Crystal  Space group  Case  Theory  Remark  Result
IrCl(CO)3(ads) → IrCl(CO)2(ads) + CO(ads) on Al-covered Ir(111), initial Al coverage 11.6 atoms nm⁻²  -  1.03 nm² cell  RPBE//rev-vdW-DF2  the search may have missed a lower arrangement of the layer; the path may rise further; only an estimate, as no saddle converged; further bonds break past the saddle  energy of the transition state relative to the gas-phase reactant 0.65 eV
zinc-blende gallium phosphide  F-43m, #216  Va_P, net spin 1 μB at charge +2 and 0 μB at charge +1  DD-r2SCAN  one charge is never the lowest (negative U); other motions may carry the capture; from an extrapolated curve; such barriers missed their lab check, and real ones can be far lower  Marcus capture barrier (electron capture at charge +2) 1.04 eV
the gas-phase ligand exchange Sn(CH3)4 + GeH4 → SnH(CH3)3 + GeH3CH3  -  -  transition-state theory with Eckart tunneling on ωB97M-V//ωB97X-D3(BJ)  not checked against measurements  log10 of the rate constant in cm³ molecule⁻¹ s⁻¹ (100 °C, high-pressure limit) -52.9; log10 of the rate constant in cm³ molecule⁻¹ s⁻¹ (200 °C, high-pressure limit) -44.4; log10 of the rate constant in cm³ molecule⁻¹ s⁻¹ (300 °C, high-pressure limit) -38.8; log10 of the rate constant in cm³ molecule⁻¹ s⁻¹ (400 °C, high-pressure limit) -34.9
In-Ga-O in the amorphous phase (In:Ga at. ratio 1:1)  -  Ga atom (bonded to 5 O at 1.87 to 2.16 Å), defect-free, quenched sample 8  HSE06 on r2SCAN geometries  such values missed their lab check; a learned potential made the glass  quadrupole coupling C_Q of ⁷¹Ga -17.8 MHz
clean (110) surface of InAs  -  reaction Te (adatom) + As (top layer) → Te (top layer) + As (adatom) (an adatom's exchange into the top layer), 1.57 nm² cell  transition-state theory on HSE06-D3(BJ)//r2SCAN+rVV10  not checked against measurements  log10 of the rate constant of crossing the barrier in s⁻¹ (400 °C) 7.6; log10 of the rate constant of crossing the barrier in s⁻¹ (550 °C) 8.5; log10 of the rate constant of crossing the barrier in s⁻¹ (700 °C) 9.1
Y diffusion in bulk hcp Ru  -  -  r²SCAN  this method missed its lab check  activation energy including any defect formation 4.32 eV
α-Al2O3  R-3c  vanadium (V, which isn't a vacancy) on Al's site, net spin 0 μB at charge +2 and 1 μB at charge +1  DD-r2SCAN  such values missed their lab check  emission width at 0 K (electron capture at charge +2) 0.81 eV
zinc-blende cadmium telluride  F-43m, #216  P_Te-As_Te, charge +2  r²SCAN  -  Bader charge of Te (one atom 5.8 Å from the defect's centre) -0.58 e; Bader charge of Cd (one atom 5.8 Å from the defect's centre) 0.57 e; Bader charge of Te (one atom 6.4 Å from the defect's centre) -0.58 e
Si2Cl6 adsorbed on Si-terminated TaSi2(10-12) precovered with 6.5 CH3O per nm²  -  1.53 nm² cell  optB88-vdW//rev-vdW-DF2  the same calculation in rev-vdW-DF2 missed its lab check on clean surfaces  adsorption energy (negative if bound) -0.58 eV; change in adsorption energy from the clean surface (positive if weaker) 0.09 eV
the gas-phase ligand exchange Ru(CH2CHCH2)2(cod) + BH3 → RuH(CH2CHCH2)(cod) + BH2CH2CHCH2  -  cod: 1,5-cyclooctadiene  transition-state theory with Eckart tunneling on PW6B95-D3(BJ)//ωB97X-D3(BJ)  not checked against measurements; one step's saddle wasn't found in DFT  log10 of the rate constant in cm³ molecule⁻¹ s⁻¹ (100 °C, high-pressure limit) -18.7; log10 of the rate constant in cm³ molecule⁻¹ s⁻¹ (200 °C, high-pressure limit) -17.6; log10 of the rate constant in cm³ molecule⁻¹ s⁻¹ (300 °C, high-pressure limit) -16.9; log10 of the rate constant in cm³ molecule⁻¹ s⁻¹ (400 °C, high-pressure limit) -16.3
monoclinic hafnia  P2_1/c, #14  Zr_Hf-Sc_Hf, charge -1  r²SCAN  such values missed their lab check  initial-state O 1s binding-energy shift from the perfect crystal (one atom 3.0 Å from the defect's centre, the higher in value of 2 sorts there) -0.18 eV; initial-state O 1s binding-energy shift from the perfect crystal (one atom 3.3 Å from the defect's centre) -0.45 eV; initial-state O 1s binding-energy shift from the perfect crystal (one atom 3.7 Å from the defect's centre) -0.43 eV; initial-state O 1s binding-energy shift from the perfect crystal (one atom 3.8 Å from the defect's centre) -0.16 eV; initial-state O 1s binding-energy shift from the perfect crystal (one atom 4.1 Å from the defect's centre, the lower in value of 2 sorts there) -0.34 eV; initial-state O 1s binding-energy shift from the perfect crystal (one atom 4.1 Å from the defect's centre, the higher in value of 2 sorts there) -0.17 eV
4H-silicon carbide  P6_3mc, #186  Ti_Si-F_C, in its lowest form at each charge  r²SCAN  not checked against measurements  lowest principal value of the elastic dipole (positive if it expands the crystal) (charge 0) 1.7 eV; middle principal value of the elastic dipole (positive if it expands the crystal) (charge 0) 5.3 eV; highest principal value of the elastic dipole (positive if it expands the crystal) (charge 0) 34.7 eV
one additional H atom incorporated in an amorphous Ru70Ta30 matrix  -  in one cell, at the most stable site, with nearby atoms Ru 1.87, Ru 2.07, Ru 2.08, Ru 2.09, Ta 2.23, Ta 2.68 Å away, without zero-point energy  r²SCAN  this method missed its lab check on diffusion barriers; a learned potential made the glass  solution energy at the most stable site (per atom, from H2 gas) -0.28 eV
Si-Br acid hydrolysis of Si(SiH3)3-Br with H3O⁺ (halogen-etched Si cluster model, aqueous)  -  2 further explicit waters, etchant at 1 mol/L, associative path  LC-ωPBE-D3(BJ)/SMD//B3LYP-D4  this method missed its lab check; no saddle was found, so a constrained structure stands in for it; probably too high, as the hydronium must stay beside the bond  Gibbs energy of the second transition state relative to the separated reactants (Si-Br breaks, 25 °C) 79.2 kJ/mol
cubic cobalt disilicide  Fm-3m, #225  cleavage along a (111) plane doped with Si at Co sites, fluorite-type structure, 2.05 Si per nm² or 1 per 4 primitive cells of the plane, neutral cell, cut between atomic planes 1.53 Å apart, with Si outermost on both sides  PBEsol on rescaled r2SCAN geometries  not checked against measurements  change in the rigid work of separation per Si atom (from the pure crystal's) -0.64 eV; peak traction (in rigid separation, estimated at r2SCAN's peak opening) 28.6 GPa; relative change in the peak traction (from the pure crystal's, estimated at r2SCAN's peak opening) -1.9 %
restructured amorphous Si3N4 with fluorine and NH  -  one impact of a neutral 35 eV Ar atom, incident along the normal, aimed at a point 0.1 Å from the highest Si atom, on a line that passes 0.69 Å from F 0.6 Å above the top and 0.10 Å from Si 0.8 Å below the top, slab at 0 K, at the moment of the greatest force on the projectile  RPBE on r2SCAN geometries  not checked against measurements; one trajectory, not a mean; a learned potential made the glass  potential energy (relative to the slab at rest and the projectile far away) 10.89 eV
Nb_3 cluster on the clean AlN(10-10) surface  -  lowest heaped or upright form  r2SCAN+rVV10  -  shortest Nb-Nb distance within the cluster 2.34 Å; shortest distance to a surface N atom 2.30 Å; net Bader charge on the cluster 0.24 e; net Hirshfeld spin moment on the cluster 1.1 μB; adhesion energy against the free cluster frozen in this shape (positive if bound) 6.16 eV
metal-ferroelectric-metal stack of (001)-oriented P4mm PbTiO3 and Al(001) electrodes at zero bias  -  16 cation planes thick, ending in TiO2 below and PbO above, fcc Al strained to fit the film, abrupt single-domain model, polarized away from the top interface, planes counted from the interface that the polarization points away from  r2SCAN+rVV10  not checked against measurements; an electrode reconstructed  out-of-plane polar cation-anion offset in cation plane 1 0.49 Å; out-of-plane polar cation-anion offset in cation plane 2 0.26 Å; out-of-plane polar cation-anion offset in cation plane 3 0.34 Å; out-of-plane polar cation-anion offset in cation plane 4 0.27 Å; out-of-plane polar cation-anion offset in cation plane 5 0.35 Å; out-of-plane polar cation-anion offset in cation plane 6 0.27 Å
[Cu(H2PO4)2(H2O)]⁻(aq)  -  trigonal planar, singlet, ligand bound by 2 phosphoryl O, protonated at phosphoryl O ×4; ligand, in any protonation state: phosphate  B3LYP-D4/C-PCM with 12 explicit outer waters  -  mean bond length from Cu to the ligand's phosphoryl O 2.035 Å; mean bond length from Cu to water 2.052 Å; number of hydrogen bonds donated to the outer waters 4; number of hydrogen bonds accepted from the outer waters 7
P-4m2 GaAlAs2 with 3.4×10²⁰ Te atoms/cm³ occupying 1.56% of the As positions  -  ordered alloy, periodic array of neutral dopants, at the undoped r2SCAN lattice, no spin-orbit coupling  r²SCAN  the same calculation in HSE06 missed its lab check  optical effective mass along c (undoped host with as many electrons in rigid bands) 0.337 m_e; optical effective mass perpendicular to c (undoped host with as many electrons in rigid bands) 0.254 m_e
NbAl3  I4/mmm  interstitial N, most stable site, N next to 5 Al and 1 Nb  r²SCAN  -  shortest N-Al distance 1.96 Å; shortest N-Nb distance 2.18 Å; distance of N from the nearest ideal Al site 1.92 Å
reaction AlH(CH3)2* → AlH(CH3)* + CH3* on Al-terminated RuAl(100) precovered with 3.1 (Cp) per nm²  -  1.61 nm² cell  rev-vdW-DF2  this method puts whole depositions too far uphill; an adsorbed state may be short-lived  reaction energy (each species adsorbed separately) -0.10 eV
Si0.5Ge0.5(100)-(2×1), with one Cl on each dimer atom  -  etch step Cl(g) → Cl (on the site's own Ge), with none of the surface's bonds parted, though Ge-Ge is stretched to 3.0 Å (the first reaction of Cl• near the Ge-Si dimer bond of (*Ge)2(*SiCl)GeCl), at a site where one Ge atom starts bonded to Cl at 2.16, Ge at 2.44, Ge at 2.45, Si at 2.47 Å, 1.22 nm² cell  r2SCAN+rVV10  a structure isn't fully relaxed; its electronic state is in doubt; one random arrangement of the alloy  length of the new Ge-Cl bond in the product 2.24 Å
In_Al near the a-Al2O3/a-In3GaZn2O8 interface  -  5.3 Å into the amorphous Al2O3 from interface 1, at a site bonded to 5 O, Fermi level at the VBM of amorphous In3GaZn2O8, against tetragonal In and fcc Al  HISS  one site in one model; a hybrid's energy for a metal is a doubtful reference; not checked against measurements  formation energy (charge 0) 4.77 eV